First-principles data

We ran r2SCAN+rVV10//rev-vdW-DF2 on the reaction Ru(CH2CHCHCH2)(PhEt)* → Ru(CH2CHCHCH2)* + PhEt* on Ru(0001) precovered with 7.5 O per nm² (1.59 nm² cell, PhEt: ethylbenzene) (remark: the same calculation in rev-vdW-DF2 missed its lab check on clean surfaces' barriers; an adsorbate's ring lies on the surface, and has nearly left its metal; an adsorbed state may be short-lived; the saddle is mainly another motion than the bond's breaking) and found that its activation barrier from the adsorbed reactant is 0.08 eV.
When the Si PKA in trisilicon tetranitride (β-Si₃N₄ structure, PKA coordinated by 4 N, 182-atom supercell, 0 K, recoil direction ~3° from [0001] and 31° from the direction to a bonded neighbor, impact parameter 0.1 Å with the Si atom 2.9 Å ahead, single trajectory at a PKA energy of 106 eV) is calculated with DFT-r2SCAN (remark: not checked against measurements), the energy stored in the relaxed damage is 19.10 eV.
When the reaction Br* + H* → HBr (ligand's removal by adsorbed hydrogen; following HBr → Br* + H*) on unpassivated Al(111) surface (cell cross-section 1.10 nm² parallel to the surface) is calculated with r2SCAN+rVV10 (remark: not checked against measurements), the reaction energy (to the separated products) is 1.22 eV, the reaction energy (to the adsorbed products, before desorption) is 0.99 eV and the desorption energy of the gaseous product is 0.22 eV.
When monolayer AlGaSe₂Te in the α-In₂Se₃ structure (bottom to top: Se-Al-Te-Ga-Se) (the polar form is the one with its fourfold metal below, in a form with one fourfold metal, as in the reversed form, but sheared, on its own relaxed lattice) is calculated with DFT-r2SCAN (remark: not checked against measurements; the gap closes away from the polar form, so it's sensitive to the k-mesh; the polar form is unstable), the energy relative to the polar form is -246.21 meV per 5-atom cell.
We ran HSE06 on r2SCAN geometries on an O atom (bonded to 3 Ga; to 4 Ga without the defect; 3.36 Å from the defect) at an O vacancy holding two H (charge 0; as two H on metals; the missing O was bonded to 1 In and 2 Ga; nearest metals Ga at 2.0 Å, In at 2.0 Å, Ga at 2.4 Å, Ga at 3.0 Å and Ga at 3.2 Å) in amorphous In-Ga oxide (In:Ga = 1:5) (remark: such values missed their lab check; a learned potential made the glass) and found that its quadrupole coupling C_Q of ¹⁷O is 4.89 MHz.
We ran ωB97M-V//r2SCAN+rVV10 on the reaction Hf(OH)2* + F* + H2O(g) → Hf(OH)3* + HF(g) at a top Hf atom (originally bonded to 6 F; already out on the surface, 6.3 Å from its lattice site) on fluorinated m-HfO₂(1̄11) with 18.3 F/nm² (1.31 nm² cell of a rebuilt version of the surface) (remark: not checked against measurements; includes a rearrangement of the surface; the surface has many rebuilt forms, and lower ones may exist; the surface is metastable, as it has a lower form) and found that its reaction energy of the ligand's uptake is -0.08 eV.
When Al(CH₃)₂Cl* → Al(CH₃)Cl* + CH₃* on Al-terminated Ni₂Al₃(101̄1) is calculated with RPBE//rev-vdW-DF2 (remark: this method puts whole depositions too far uphill), the reaction energy (each species adsorbed separately) is -0.36 eV.
We ran DFT-r2SCAN on an O atom (bonded to 2 Ga and 1 Zn; 2.58 Å from the defect) at interstitial H (charge -1; as a hydroxyl; nearest metals Ga at 2.5 Å, Zn at 2.5 Å, Ga at 2.5 Å, Ga at 2.5 Å and Ga at 2.7 Å) in amorphous In-Ga-Zn-O (In:Ga:Zn = 1:4:1) (remark: such values missed their lab check; a learned potential made the glass; metals trap two of the electrons, and in HSE06 such forms are almost never as stable as charge +1; includes a lasting rearrangement of the glass) and found that its quadrupole coupling C_Q of ¹⁷O is 5.35 MHz and its field-gradient asymmetry η is 0.29.
When S on O's site next to interstitial H in monoclinic HfO2 (P21/c) (on the O site with 3 Hf neighbours at a mean 2.08 Å, net spin 1 μB at charge +2 and 0 μB at charge +1) is calculated with DD-r2SCAN (remark: it has rearranged away from the named sites; one charge is never the lowest (negative U)), the transition level above valence band (+2/+1) is 1.78 eV and the transition level below conduction band (+2/+1) is 4.80 eV.
We ran transition-state theory on rev-vdW-DF2 with r2SCAN+rVV10's prefactor on an individual aluminum adatom on the surface of monolayer 1T-HfSe₂ (remark: the same calculation in r2SCAN+rVV10 missed its lab check on barriers) and found that its rate per path of hopping in the easiest direction (25 °C) is 7.4e+09 s⁻¹, its rate per path of hopping in the easiest direction (100 °C) is 2.5e+10 s⁻¹ and its rate per path of hopping in the easiest direction (250 °C) is 1e+11 s⁻¹.
We ran RPBE//rev-vdW-DF2 on SiHCl₃(a) → SiHCl₂(a) + Cl(a) on Si-terminated TaSi₂(101̄2) predosed to a coverage of 15.7 F atoms/nm² (1.53 nm² of surface per periodic cell) (remark: the layer has a lower arrangement that the search missed; the surface itself rearranges; counts from the reactant's rearranged layer; the top may be too high, as its layer is in a higher form than the reactant's; the search may have missed a lower arrangement of the layer; may include a further rebuilding of the surface; further bonds break past the saddle) and found that its energy of the transition state relative to the gas-phase reactant is 3.69 eV.
When Si-N bond breaking by acid hydrolysis (H₃O⁺, aqueous) in the SiF₃-NHSi(CH₃)₃ cluster model of SiCN (3 extra explicit H2O, [etchant] = 1 M, associative pathway) is calculated with PBE0-D3(BJ)/SMD//B3LYP-D4 (remark: this method missed its lab check; probably too high, as the hydronium must stay beside the bond), the Gibbs energy of the reactant complex relative to the separated reactants (25 °C) is 30.1 kJ/mol, the Gibbs energy of the first intermediate relative to the separated reactants (adduct, 25 °C) is 52.0 kJ/mol, the Gibbs energy of the second intermediate relative to the separated reactants (adduct, 25 °C) is 6.4 kJ/mol, the Gibbs energy of the third transition state relative to the separated reactants (H transfer, 25 °C) is 10.7 kJ/mol, the Gibbs energy of the third intermediate relative to the separated reactants (adduct, 25 °C) is -5.1 kJ/mol and the Gibbs energy of the fourth transition state relative to the separated reactants (Si-N breaks and H transfer, 25 °C) is 37.9 kJ/mol.
When the reaction O-Sn(NMe2)3* + O → O-SnO(NMe2)2* + NMe2 (ligand's substitution by a radical; following O-H* + Sn(NMe2)4 → O-Sn(NMe2)3* + HNMe2; the grafted Sn is bonded to one O and one OH of the surface) on hydroxylated rutile SnO₂(110) with terminal OH at 4.7 nm⁻² and bridging OH at 4.7 nm⁻² (cell cross-section 1.29 nm² parallel to the surface) is calculated with r2SCAN+rVV10 (remark: sensitive to the slab's thickness; the starting surface has a lower form), the zero-point correction to the reaction energy (from the separated reactants to the separated products) is -0.09 eV.
We ran LAK with a full core hole on r2SCAN geometries on the mean spectrum of 8 random O atoms in amorphous In-Ga-Zn-O (In:Ga:Zn = 4:2:3) (defect-free quenched configuration #6, spectral broadening 1 eV, measured ZnO peak used as the energy calibration standard) (remark: such values missed their lab check; a learned potential made the glass) and found that its onset of the O K-edge absorption (where the cross-section reaches 0.25 Mb) is 531.75 eV, its centroid of the O K-edge absorption (over 528 to 548 eV) is 538.55 eV and its peak energy of the O K-edge absorption (the only peak) is 534.1 eV.
We ran DFT (LDA) on the ZrSSe/ZrSe₂ heterobilayer (ZrSSe on top, ordered Se-Zr-S from the bottom) under interlayer sliding from AbC AbC to AbC BcA stacking (stacking written from the bottom layer up, anion sites capitalized, lattice mismatch fully accommodated by strain) (remark: not checked against measurements) and found that its lattice constant is 3.682 Å.
We ran LDA on r2SCAN+rVV10 geometries on an unsupported ZnO(110) film (NaCl structure, Fm-3m, 10 cation layers) (2×2 surface unit cell, area 51 Å², H₂O adsorbed on both sides, 5 on each) (remark: not checked against measurements; some molecules are loosely bound and turn easily; sensitive to the arrangement of H) and found that its magnitude of the difference between its faces' vacuum levels is 0.01 eV.
We ran PW6B95-D3(BJ)//ωB97X-D3(BJ) on the gas-phase ligand exchange Rh(EtCp)(CO)2 + AlH3 → RhH(CO)2 + AlH2(EtCp) (remark: not checked against measurements) and found that its transition-state enthalpy at 298 K (relative to the separated reactants, singlet path, step 1 of 2) is 6.3 kJ/mol.
When the reactant complex of the gas-phase protolysis Ta((CH3)3CN)(N(CH3)2)3 + N2H4 → Ta((CH3)3CN)(N(CH3)2)2(NH2NH) + HN(CH3)2 (spin-zero state) is calculated with ωB97M-V//ωB97X-D3(BJ) (remark: not checked against measurements), the enthalpy at 298 K relative to the separated reactants is -45.3 kJ/mol.
When the reaction HF(g) → HF(surface, split or whole) on (112̄0) face of 4H-SiC, initially bare, after adsorbing 0.9 HF per square nanometre (simulation cell with a 1.07 nm² cross-section parallel to the surface) is calculated with RPBE//r2SCAN+rVV10 (remark: r2SCAN+rVV10 missed its lab check on metals), the mean reaction energy (from zero up to this coverage) is -3.29 eV.
When the band of the symmetric W-F stretch of F bonded to W (one mode per cell) at the reacting site after the step O-SiMe3* + WF6 → O-WF5* + SiMe3F (earlier: SiMe3(NMe2) binds at O-H and loses NMe2 as HNMe2) on SiO₂(101) (α-cristobalite, 4.9 single silanols/nm²) (cell covering 1.6 square nanometres) is calculated with r2SCAN+rVV10 (remark: not checked against measurements; the product may have lower forms; less sure, as it couples to atoms that were held), the infrared intensity (per cell, field normal to the surface) is 70 km/mol.
When an In atom (with a share of the trapped electrons; neighbours O at 2.10, 2.13, 2.30 and 2.34 Å; nearest metal In at 3.08 Å; 1.76 Å from the defect) at an O vacancy (charge 0; the missing O was bonded to 4 In; nearest metals In at 1.8 Å, In at 2.0 Å, In at 2.4 Å, In at 2.7 Å and In at 3.6 Å) in amorphous In-Ga-Zn-O (In:Ga:Zn = 4:1:1) is calculated with DFT-r2SCAN (remark: a learned potential made the glass; it may ionize in a larger cell), the gain of s electrons in the atom's sphere (relative to the same atom without the defect) is 0.14.
When a single zinc adatom at an A-type step, with its square microfacet, on Ir(111) is calculated with transition-state theory on r2SCAN+rVV10 (remark: this method missed its lab check on barriers; only a scale, as the barrier is under 3 kT), the rate per path of hopping on the terrace (400 °C) is 2e+11 s⁻¹.
We ran DFT-PBEsol on Rh at the bcc Mo Σ5 (210)[001] symmetric tilt GB (areal solute density 1/0.89 nm⁻²) (remark: only its sign in r2SCAN was checked against measurements; the fracture surfaces are metastable) and found that its Rice-Wang change in the work of separation per solute atom (negative if embrittling) (solute at its most stable site on either fracture surface) is -0.36 eV.
When S_N-Zn_Al in wurtzite aluminium nitride (charge +1, spin 1/2, about Cs symmetry, nucleus: Zn with 3 N at 1.91 to 2.14 Å and 1 S at 2.23 Å, part of the defect, 2.14 Å from the atom with the most spin) is calculated with r2SCAN on HSE06 geometries (remark: the sign means little, as η is near 1), the quadrupole coupling eQVzz/h of ⁶⁷Zn is -40.8 MHz.